| formula | space group | case | functional | relaxed interlayer spacing (layers 1 and 2 from the top) [Å] | relaxed interlayer spacing (layers 2 and 3 from the top) [Å] | relaxed interlayer spacing (layers 3 and 4 from the top) [Å] |
|---|---|---|---|---|---|---|
| NbAs | I4₁md, No. 109 | unsupported (001) film with a thickness of 2.95 nm, made, 20 atomic layers, unlike faces with the top one Nb-terminated, with 8.3 O atoms/nm² adsorbed in an ordered layer on the top face | r2SCAN meta-GGA | 1.201 | 1.913 | 0.994 |